DFT results

tetragonal MgTeO4 (I-4) | TASK (remark: doubtful) | mh* (harmonic average over directions): 7.565 m0
monoclinic Sc2Te3 (scandium(III) telluride) (P21/m) | mTASK | mh* (harmonic average over directions): 0.281 m0
trigonal ZrMo2Se8 (P-3m1) | MS1 | mh* (harmonic average over directions): 0.502 m0
Sb2S2Se (R-3m) | TASK (remark: doubtful) | mh* (harmonic average over directions): 1.810 m0
cubic AlAsO4 (aluminum arsenate) (F-43m) | r2SCAN (remark: doubtful) | mh* (harmonic average over directions): 1.793 m0
FrRbTiCl6 (F-43m) | HSE06 (remark: doubtful) | mh* (harmonic average over directions): 2.374 m0
hexagonal ScAgO2 (P63/mmc), (0001) in-plane biaxial strain of +1% | vdW-DF-cx | mh* (harmonic average over directions): 1.947 m0 | E_strained − E_unstrained: 1.974 meV/atom | average in-plane normal stress (+ tensile, − compressive): 2.258 GPa
tetragonal TlHSe (I4mm) | r2SCAN+rVV10 | mh* (harmonic average over directions): 0.408 m0
monoclinic RbLiTl2BrCl3 (Pm) | EV93 (remark: doubtful) | mh* (harmonic average over directions): 1.907 m0
Mg2AsN3 (Cmc21) | r2SCAN | mh* (harmonic average over directions): 1.315 m0
MgBeGe2As4 (I-4) | TM | mh* (harmonic average over directions): 0.206 m0
rhombohedral Cs3Ag3As2 (R-3m) | r2SCAN+D3(BJ)-ATM+SOC | mh* (harmonic average over directions): 1.070 m0